C-type yttrium(III) oxide, substitutional Ge on the Y site complexed with substitutional N on the O site, charge 0, on the Y site with 6 O at 2.25 to 2.33 Å, atom: Y with 5 O at 2.17 to 2.41 Å and 1 N at 2.44 Å, 2.4 Å from the defect by PBEsol ΔSCF on r2SCAN geometries (remark: such values missed their lab check, which had only other elements) → yttrium 3d core-electron binding energy minus its value at the same site in the defect-free lattice -0.31 eV, Y 3d core-level shift with respect to the site-averaged pristine bulk value -0.33 eV